First-principles data

La₄SrSe₅ (001) (I4/mmm, #139) (15.1 Å thick film) was studied in PET-OMAD-S (machine-learned potential), where its γ_surf equals 0.49 J m⁻². Within DFT (r2SCAN), the (110) surface of Mg2ZnN2 (I4/mmm) (8.8 Å film) is found to have a theoretical band-gap energy of 1.25 eV. Within DFT (r2SCAN), CoPtFe₅Mn (Amm2, #38) is found to have a magnetization M of 2.46 μ_B/atom. Within DFT (PBEsol), a (11-20) film of BaLaAu4 (about 7 Å thick (on the ordered crystal's own axes), with Pt for the outermost Au) is found to have an E_vac − EF of 3.65 eV. Within DFT (r2SCAN), the point defect Pt_{Pd} in Al₂Pd (Fm3̄m, #225) (12.5% Pt-doped) is found to have a mean density of states in a window of roughly ±0.4 eV centred on EF of 0.376 states/eV per atom. The (001) surface of IrBiSe (P213) (12.6 Å film) was studied in DFT (r2SCAN), where its ionisation energy equals 4.74 eV. The neutral point defect Sb_{Ni} in NiCaSb₂ (P4/nmm, #129) (32-atom simulation cell, with respect to the elemental phases) was studied in DFT-LDA (remark: doubtful: it includes the strain energy of another functional's geometry), where its formation enthalpy equals 1.36 eV. Within DFT-LDA, the point defect Ge_{Pt} in Sn₃Pt₂ (P6₃/mmc, #194) (6.25% Ge-doped) is found to have a mean density of states in a window of roughly ±0.4 eV centred on EF of 0.344 states/eV per atom. Within DFT (r2SCAN), the point defect Cu_{Sn} in SnCaO₃ (R3̄, #148) (1 in every 6 substituted) is found to have a length of lattice vector a of 5.473 Å, a cell parameter along the c axis of 15.29 Å, an average distance from the dopant site to its 6 nearest neighbors of 2.002 Å and a ΔV_atom/V_atom of -1.847 %. Within BLYP, PtPd₃Ge₂ (001) (C2/c, #15) (7.6 Å thick film) is found to have an E_vac − EF of 4.19 eV. Within PBEsol+DMFT, In7FeSe8 (P3m1) (close pair) is found to have a largest paramagnetic-state d-shell local moment at long times of 3.801 Bohr magnetons and a highest instantaneous on-site magnetic moment of the d electrons of 3.840 Bohr magnetons. The point defect Ca_{Ba} in Ag₂BaSb₂ (Cmme, #67) (1 in every 6 substituted) was studied in DFT (r2SCAN), where its mean density of states in a window of roughly ±0.4 eV centred on EF equals 0.282 states/eV per atom.